Calculated properties

formula  symmetry  system  theory  remark  result  expt.
TiIn2NiO6  P-6m2  -  PBEsol  -  density of states within about 0.2 eV of the Fermi level 0.146 states/eV per atom  -
TiS2 (titanium(IV) sulfide)  P-3m1  +3% biaxial strain parallel to (0001)  LDA (VWN)  doubtful  density of states within about 0.2 eV of the Fermi level 0.174 states/eV per atom  -
Cu2Cl3  R-3c  -  LDA  -  density of states within about 0.2 eV of the Fermi level 1.075 states/eV per atom  -
SnIn5  R32  -  PBE  -  density of states within about 0.2 eV of the Fermi level 0.515 states/eV per atom  -
AlAg2Sc  Fm-3m  -  LDA  -  density of states within about 0.2 eV of the Fermi level 0.414 states/eV per atom; mean Fermi velocity 6.017 10⁵ m/s  -
MnPdPtCo  P4mm  -  PBEsol  -  density of states within about 0.2 eV of the Fermi level 1.378 states/eV per atom; mean Fermi velocity 2.323 10⁵ m/s; spin polarisation near the Fermi level -14.35 %; largest spin moment on one atom 3.156 μB  -
Ni2CoFe3  P4/mmm  -  r2SCAN  -  density of states within about 0.2 eV of the Fermi level 0.668 states/eV per atom; spin polarisation near the Fermi level -62.41 %; largest spin moment on one atom 2.941 μB  -
TiHfSi2  P21/m  -  r2SCAN  -  density of states within about 0.2 eV of the Fermi level 0.255 states/eV per atom  -
Cd2Cu2N  P4/mmm  -  AM05  doubtful: it relaxed to a cell whose proportions differ from the given one's by over 8%  density of states within about 0.2 eV of the Fermi level 0.349 states/eV per atom  -
Ni2PdPt  I-4m2  -  PBE  -  density of states within about 0.2 eV of the Fermi level 1.457 states/eV per atom; mean Fermi velocity 2.557 10⁵ m/s; spin polarisation near the Fermi level -65.28 %; largest spin moment on one atom 0.777 μB  -
Ga  Cmce  -4.5% biaxial strain in the (001) plane  PBEsol  -  density of states within about 0.2 eV of the Fermi level 0.259 states/eV per atom; energy relative to the unstrained cell 32.35 meV/atom; mean in-plane stress, positive in tension -5.882 GPa  -
Sr2CuSbO6  Fm-3m  +2% uniaxial strain along [001]  PBE+U  -  density of states within about 0.2 eV of the Fermi level 0.237 states/eV per atom; largest spin moment on one atom 0.000 μB  -
C15 Cr2Nb  -  -1.2% biaxial strain parallel to (001)  PBEsol  -  density of states within about 0.2 eV of the Fermi level 1.083 states/eV per atom; energy relative to the unstrained cell 3.535 meV/atom; mean in-plane stress, positive in tension -3.547 GPa  -
Ba2FeNbO6  P4/mmm  -3% biaxial strain in the (110) plane  r²SCAN+rVV10  not the ground state  density of states within about 0.2 eV of the Fermi level 0.130 states/eV per atom; spin polarisation near the Fermi level -37.87 %; largest spin moment on one atom 3.981 μB  -
TaTiO4  Cmmm  -3% uniaxial strain parallel to [010]  r2SCAN  -  density of states within about 0.2 eV of the Fermi level 0.483 states/eV per atom; spin polarisation near the Fermi level 77.42 %; largest spin moment on one atom 0.591 μB  -
ZrS2  Fm-3m  -  revTPSS  doubtful  density of states within about 0.2 eV of the Fermi level 0.142 states/eV per atom  -
MoReTe4  -  sheet  PBE  -  density of states within about 0.2 eV of the Fermi level 0.363 states/eV per atom  -
Si2VMo2N5  R3m  -  r2SCAN  -  density of states within about 0.2 eV of the Fermi level 0.408 states/eV per atom  -
TaTiN2  P-3m1  under 15 GPa  PBEsol  -  density of states within about 0.2 eV of the Fermi level 0.519 states/eV per atom; mean Fermi velocity 3.704 10⁵ m/s  -
PbP  Fm-3m  under 4 GPa  WC  -  density of states within about 0.2 eV of the Fermi level 0.341 states/eV per atom; mean Fermi velocity 13.69 10⁵ m/s  -
Ti2Na2Sb2O  I4/mmm  -2.4% biaxial strain parallel to (001)  PBE  -  density of states within about 0.2 eV of the Fermi level 0.517 states/eV per atom; spin polarisation near the Fermi level -11.08 %; largest spin moment on one atom 0.079 μB; energy relative to the unstrained cell 11.39 meV/atom; mean in-plane stress, positive in tension -3.654 GPa  -
WTiN2  R-3m  -  PBE  -  density of states within about 0.2 eV of the Fermi level 0.515 states/eV per atom; mean Fermi velocity 6.112 10⁵ m/s  -
NiCdZn2O4  Amm2  -  PBE  -  density of states within about 0.2 eV of the Fermi level 0.275 states/eV per atom; spin polarisation near the Fermi level -94.29 %; largest spin moment on one atom 1.558 μB  -
RuB2 (ruthenium diboride)  Pmmn  -  r2SCAN  -  density of states within about 0.2 eV of the Fermi level 0.190 states/eV per atom; melting point 1875 K  melting point 1600 °C (incongruent)
ThSbTe  P4/nmm  +1.5% biaxial strain parallel to (001)  r2SCAN  -  density of states within about 0.2 eV of the Fermi level 0.381 states/eV per atom; energy relative to the unstrained cell 4.663 meV/atom; mean in-plane stress, positive in tension 1.687 GPa  -
FeRuBi2O6  P4/mmm  under 8 GPa  PBE+U  -  density of states within about 0.2 eV of the Fermi level 0.340 states/eV per atom; spin polarisation near the Fermi level -26.02 %; largest spin moment on one atom 4.277 μB  -
ZnCu3S4  P3m1  -  LDA  -  density of states within about 0.2 eV of the Fermi level 0.601 states/eV per atom  -
CdCaO2  P4/mmm  -  PBE  -  density of states within about 0.2 eV of the Fermi level 0.085 states/eV per atom  -
Ag (elemental silver)  -  +2% uniaxial strain parallel to [001]  SCC-DFTB (tight binding)  -  density of states within about 0.2 eV of the Fermi level 0.337 states/eV per atom; mean Fermi velocity 11.66 10⁵ m/s; energy relative to the unstrained cell 0.338 meV/atom; uniaxial stress, positive in tension 0.408 GPa  -
MoSnSe4  P-6m2  keeping the SnMoS4 lattice  rev-vdW-DF2  -  density of states within about 0.2 eV of the Fermi level 0.396 states/eV per atom  -
IrRu5  P-6m2  +0.8% uniaxial strain parallel to [1-100]  PBEsol  doubtful: the k-mesh, or the interpolation on it, may be too coarse  density of states within about 0.2 eV of the Fermi level 0.806 states/eV per atom  -
WVS2Se2  P-6m2  -  LDA  -  density of states within about 0.2 eV of the Fermi level 0.563 states/eV per atom; largest spin moment on one atom 0.001 μB  -